Simulation summary

indium telluride (InTe), two-dimensional structure by PBE+D3(BJ) -> ionization potential 5.46 eV
intermetallic Ga2Sn (space group #194) by revPBE (remark: doubtful) -> electronic density of states near the Fermi level (within about 0.2 eV) 0.365 states/eV per atom
intermetallic MnRuPtGa (space group #216) by PET-OMat-S (machine-learned potential) -> frequency of the lowest Γ-point optical mode (negative values denote imaginary frequencies) 149.2 cm^-1
cobalt nickel fluoride (CoNiF4) (space group #14) by DFT-PBEsol -> formation energy per atom -1.66 eV/atom
CoPd3 (space group P4/mmm), on the lattice of CoNi3 by DFT-PBEsol (remark: doubtful) -> magnetic moment per atom 0.30 Bohr magnetons per atom [measured: unstrained CoPd3 (phase not stated): saturation moment per atom = 0.85 μB (extrapolated to 0 K and infinite field, magnetic induction)]
tungsten chromium oxide (W2CrO9) (space group #123) by LAK (remark: doubtful: it includes the strain energy of another functional's geometry) -> formation energy per atom -1.91 eV/atom
Ag by LDA (VWN) (remark: doubtful: it includes the strain energy of another functional's geometry) -> total energy with respect to the P63/mmc structure -1.99 meV atom⁻¹
ordered GaP0.25As0.25Sb0.5 (space group #160), constrained to the Al4PAsSb2 lattice by DFT (LDA) -> calculated bandgap 0.00 eV
InB2As3 (space group #187) by DFT (LDA) -> electronic density of states near the Fermi level (within about 0.4 eV) 0.296 states/eV per atom
Ga3Al3P4As2 (space group #25), ε_[010] = +2%, uniaxial by GW (G0W0@PBE) -> calculated bandgap 1.92 eV
ordered In0.2Ga0.4Al0.4Sb (space group #8), +1.6% (010) biaxial strain by PET-OMAD-S (machine-learned potential) -> elastic strain energy 4.520 meV atom⁻¹, ⟨σ∥⟩ (tension positive) 1.504 GPa
L12 Pd3Fe by DFT-PBE -> magnetic moment per atom 1.07 Bohr magnetons per atom [measured: saturation moment per atom = 0.975 μB (Cu3Au type (L1_2))]